Calculated properties

r2SCAN gives cubic SrZn3Ti4O12 in Im-3, #204 a nearest neighbours (Ti–O) of 1.97 Å, a nearest neighbours (Zn–O) of 2.03 Å and a nearest neighbours (Sr–O) of 2.65 Å.
r2SCAN predicts that tetragonal Zr2Ni2IrPtAl2 in P-4m2, #115 has a nearest neighbours (Ir–Al) of 2.70 Å, a nearest neighbours (Ni–Al) of 2.70 Å, a nearest neighbours (Zr–Ni) of 2.71 Å and a nearest neighbours (Zr–Pt) of 2.72 Å.
r2SCAN+rVV10 predicts that rhombohedral Cs4LaU3Se8 in R-3m, #166 has a nearest neighbours (U–Se) of 2.97 Å, a nearest neighbours (La–Se) of 3.02 Å and a nearest neighbours (Cs–Se) of 3.57 Å.
r2SCAN+U+rVV10 predicts that CuHAsO4·H2O in P-1 has a nearest neighbours (H–O) of 0.97 Å, a nearest neighbours (As–O) of 1.66 Å and a nearest neighbours (Cu–O) of 1.93 Å.
r2SCAN+rVV10 predicts that rhombohedral BaCaPBr in R3m, #160 has a nearest neighbours (Ca–P) of 2.89 Å, a nearest neighbours (Ba–P) of 3.11 Å and a nearest neighbours (Ca–Br) of 3.24 Å.
r2SCAN+U gives CoGeO3 in C2/c a nearest neighbours (Ge–O) of 1.72 Å and a nearest neighbours (Co–O) of 2.02 Å.
r2SCAN predicts that monoclinic LiBrO4·H2O in C2/c, #15 has a nearest neighbours (H–O) of 0.97 Å, a nearest neighbours (Br–O) of 1.62 Å and a nearest neighbours (Li–O) of 2.08 Å.
r2SCAN gives Ni4RhPt in P4/mmm a nearest neighbours (Ni–Ni) of 2.47 Å, a nearest neighbours (Ni–Rh) of 2.58 Å and a nearest neighbours (Ni–Pt) of 2.62 Å.
r2SCAN+rVV10 predicts that orthorhombic Cs2ZnSiSe4 in Fddd, #70 has a nearest neighbours (Si–Se) of 2.28 Å, a nearest neighbours (Zn–Se) of 2.45 Å and a nearest neighbours (Cs–Se) of 3.65 Å.
r2SCAN+rVV10 predicts that monoclinic BaP2 in Pc, #7 has a nearest neighbours (P–P) of 2.19 Å and a nearest neighbours (Ba–P) of 3.23 Å.
r2SCAN+rVV10 predicts that monoclinic Cs3La2PuSe6 in C2/m, #12 has a nearest neighbours (Pu–Se) of 2.96 Å, a nearest neighbours (La–Se) of 3.03 Å and a nearest neighbours (Cs–Se) of 3.60 Å.
r2SCAN predicts that monoclinic La5Ir2 in C2/c, #15 has a nearest neighbours (La–Ir) of 2.79 Å.
r2SCAN+rVV10 gives BaTeO3 in P21/c a nearest neighbours (Te–O) of 1.88 Å and a nearest neighbours (Ba–O) of 2.65 Å.
r2SCAN+rVV10 predicts that K5PPo in P4/mmm has a nearest neighbours (K–P) of 3.25 Å, a nearest neighbours (K–K) of 3.39 Å and a nearest neighbours (K–Po) of 3.78 Å.
r2SCAN gives monoclinic LiCa2SiN3 in P2_1/c, #14 a nearest neighbours (Si–N) of 1.70 Å, a nearest neighbours (Li–N) of 1.94 Å and a nearest neighbours (Ca–N) of 2.34 Å.
r2SCAN predicts that cubic Ba4LaZr3O12 in Im-3m, #229 has a nearest neighbours (Zr–O) of 2.02 Å, a nearest neighbours (La–O) of 2.28 Å and a nearest neighbours (Ba–O) of 3.04 Å.
r2SCAN+rVV10 gives orthorhombic Tl3US4 in Cmmm, #65 a nearest neighbours (U–S) of 2.52 Å and a nearest neighbours (Tl–S) of 3.06 Å.
r2SCAN gives YZrZn6 in P-6m2 a nearest neighbours (Zn–Zn) of 2.69 Å, a nearest neighbours (Zr–Zn) of 2.85 Å and a nearest neighbours (Y–Zn) of 2.90 Å.
r2SCAN gives triclinic NaPb2AlF8 in P-1, #2 a nearest neighbours (Al–F) of 1.79 Å, a nearest neighbours (Na–F) of 2.19 Å and a nearest neighbours (Pb–F) of 2.35 Å.
r2SCAN predicts that monoclinic Mg2Pt2Al3 in C2/m, #12 has a nearest neighbours (Pt–Al) of 2.50 Å and a nearest neighbours (Mg–Pt) of 2.70 Å.
r2SCAN predicts that monoclinic K3CmV2O8 in P2_1/m, #11 has a nearest neighbours (V–O) of 1.67 Å, a nearest neighbours (Cm–O) of 2.32 Å and a nearest neighbours (K–O) of 2.56 Å.
r2SCAN gives UPdSb2 in P4/nmm a nearest neighbours (Pd–Sb) of 2.74 Å, a nearest neighbours (Sb–Sb) of 3.11 Å and a nearest neighbours (U–Sb) of 3.21 Å.
r2SCAN predicts that PtInTeO6 in P42nm has a nearest neighbours (Te–O) of 2.01 Å, a nearest neighbours (Pt–O) of 2.02 Å and a nearest neighbours (In–O) of 2.13 Å.
r2SCAN predicts that hexagonal Y3PdZn3Si2 in P-62m, #189 has a nearest neighbours (Zn–Si) of 2.66 Å, a nearest neighbours (Pd–Zn) of 2.68 Å and a nearest neighbours (Y–Pd) of 2.85 Å.
r2SCAN predicts that Sc3GaO in P63/mmc has a nearest neighbours (Sc–O) of 2.20 Å and a nearest neighbours (Sc–Ga) of 3.06 Å.
r2SCAN+rVV10 predicts that Li3Mg5GeBi3 in R3m has a nearest neighbours (Mg–Ge) of 2.71 Å, a nearest neighbours (Li–Ge) of 2.72 Å, a nearest neighbours (Li–Bi) of 2.88 Å and a nearest neighbours (Mg–Bi) of 2.88 Å.
r2SCAN predicts that tetragonal ScZr3Pd12 in P4/mmm, #123 has a nearest neighbours (Zr–Pd) of 2.78 Å, a nearest neighbours (Pd–Pd) of 2.82 Å and a nearest neighbours (Sc–Pd) of 2.82 Å.
r2SCAN predicts that AgAu7Al2 in I4/mmm has a nearest neighbours (Au–Al) of 2.58 Å, a nearest neighbours (Ag–Au) of 2.92 Å and a nearest neighbours (Au–Au) of 2.92 Å.
r2SCAN gives monoclinic VO2F in Cc, #9 a nearest neighbours (V–O) of 1.60 Å and a nearest neighbours (V–F) of 1.85 Å.
r2SCAN gives tetragonal Sc2MnGa8 in P4/mmm, #123 a nearest neighbours (Mn–Ga) of 2.51 Å, a nearest neighbours (Ga–Ga) of 2.84 Å and a nearest neighbours (Sc–Ga) of 2.87 Å.
r2SCAN predicts that tetragonal MgHfSb in P4/nmm, #129 has a nearest neighbours (Mg–Sb) of 2.89 Å and a nearest neighbours (Hf–Sb) of 3.03 Å.
r2SCAN+rVV10 gives rhombohedral Pa2O2Se2S in R-3m, #166 a nearest neighbours (Pa–O) of 2.22 Å, a nearest neighbours (Pa–Se) of 2.88 Å and a nearest neighbours (O–S) of 2.94 Å.